DFT results

PBEsol predicts that trigonal Ca3Al3Ge2NbO14 (P321) has a formation enthalpy of -2.79 eV per atom.
optB88-vdW predicts that hexagonal intermetallic HfRhGa (P-62m) has a formation enthalpy of -0.82 eV per atom.
r2SCAN gives tetragonal intermetallic FeNiPt6 (I4/mmm) a formation enthalpy of -0.20 eV per atom.
LDA gives cubic intermetallic MgNbFe2 (Fm-3m) a formation enthalpy of 0.04 eV per atom.
LDA predicts that hexagonal K2PbSnO4 (potassium lead tin oxide) (P-6m2) (remark: doubtful: it includes the strain energy of another functional's geometry) has a formation enthalpy of -1.40 eV per atom.
PET-MAD-S 1.6 (machine-learned potential) predicts that hexagonal niobium(IV) carbide (NbC) (P63/mmc) has a formation enthalpy of -0.69 eV per atom. As measured, NbC (Fm-3m) has a formation enthalpy of -138.9 kJ/mol (298 K).
TM predicts that triclinic InAu2Sb (indium gold antimonide) (P-1) (remark: doubtful: it includes the strain energy of another functional's geometry) has a formation enthalpy of -0.07 eV per atom.
HSE06 predicts that Y5SiSe4 (I4/m) (remark: doubtful: it includes the strain energy of another functional's geometry) has a formation enthalpy of -1.86 eV per atom.
r2SCAN predicts that tetragonal intermetallic Au2CuSn (P4/mmm) has a formation enthalpy of 0.04 eV per atom.
PBEsol gives trigonal Ti9Hg3CN2 (P-3m1) a formation enthalpy of -0.88 eV per atom.
HSE06 gives orthorhombic Ti2RhNiAg2Al2 (F222) (remark: doubtful: it includes the strain energy of another functional's geometry) a formation enthalpy of -0.33 eV per atom.
PBEsol gives Mo3Co3Cu (R3m) a formation enthalpy of 0.28 eV per atom.
optPBE-vdW predicts that rhombohedral barium silicofluoride (BaSiF6) (R-3) has a formation enthalpy of -3.65 eV per atom. When BaSiF6 (R-3m) is measured, the formation enthalpy is -2894 kJ/mol (298 K).
PBEsol gives tetragonal yttrium orthoniobate (I41/a) a formation enthalpy of -3.28 eV per atom.
PBEsol gives Pb2FeBiO6 (Fm-3m) (remark: doubtful) a formation enthalpy of -1.05 eV per atom.
r2SCAN gives alpha-vanadia (Pmmn) (remark: doubtful: it includes the strain energy of another functional's geometry) a formation enthalpy of -2.43 eV per atom. Experiment gives V2O5 (Pmmn) a formation enthalpy of -370.6 kcal/mol (298.15 K).